ZrSiO4 (I41/amd), P on Si's site, charge -1, Cs symmetry, atom: the defect's P, with 3 O and 1 Si as neighbours
functional: r2SCAN
Einstein frequency along the stiffest axis (all other atoms fixed): 727 cm^-1
ν̃_E (intermediate-stiffness axis, all other atoms fixed): 584 cm^-1
lowest vibrational wavenumber from the single-atom partial Hessian (all other atoms frozen): 565 cm^-1

HfZrO4 (Pc), C on O's site next to Si on Hf's site, polar orthorhombic phase, Hf and Zr in alternate (001) planes, charge +2, at a 4-fold site of O, C1 symmetry, atom: the defect's C, with 2 O, 1 Si and 2 Zr as neighbours
functional: r2SCAN
Einstein frequency along the stiffest axis (all other atoms fixed): 879 cm^-1
ν̃_E (intermediate-stiffness axis, all other atoms fixed): 686 cm^-1
lowest vibrational wavenumber from the single-atom partial Hessian (all other atoms frozen): 608 cm^-1

InP, C_P–P_In center, charge +1, C3v symmetry, atom: the defect's C, with 1 P and 3 In as neighbours
functional: r2SCAN
remark: further local modes may be missing
Einstein frequency along the stiffest axis (all other atoms fixed): 603 cm^-1
ν̃_E (intermediate-stiffness axis, all other atoms fixed): 430 cm^-1
lowest vibrational wavenumber from the single-atom partial Hessian (all other atoms frozen): 430 cm^-1

Ge, S_Ge–H_i center, at the measured lattice, charge +1, C3v symmetry, atom: the defect's S, with 1 H and 3 Ge as neighbours
functional: r2SCAN
remark: the cell may be too small
Einstein frequency along the stiffest axis (all other atoms fixed): 272 cm^-1
ν̃_E (intermediate-stiffness axis, all other atoms fixed): 272 cm^-1
lowest vibrational wavenumber from the single-atom partial Hessian (all other atoms frozen): 160 cm^-1